DFT results

orthorhombic Zr2Ti (Cmcm) by DFT (r2SCAN) (remark: metallic, and in good metals electrons carry most of the heat) => bulk over shear modulus 2.29, longitudinal sound speed 5.14 km/s, transverse sound speed 2.70 km/s, mean sound speed 3.02 km/s, Debye temperature 324 K, minimum lattice thermal conductivity 0.76 W/(m K)
monoclinic P2Se (P21/m) by r2SCAN+rVV10 => field gradient Vzz (Se) -48.5 ×10²¹ V/m², field gradient's asymmetry (Se) 0.28